DFT results

Sr₂LaNbO₆ (space group P4/mmm); r2SCAN (remark: doubtful: it includes the strain energy of another functional's geometry); enthalpy of formation: -2.9 eV per atom
CuMgS2 (space group C2/m); PET-OMAD-S (machine-learned potential); enthalpy of formation: -0.7 eV per atom